- clean TiN(100), H2 adsorbed on a full inhibitor layer of trichloro(propyl)silane (bound by Si(nPr)Cl3 → SiC3H7Cl2* + Cl*; 1.7 per nm²), 1.78 nm² cell: r²SCAN+rVV10 nearest-neighbor distance from the molecule's H to surface Ti 2.19 angstrom, net molecular charge in the adsorbed state (Bader partitioning) 0.00 e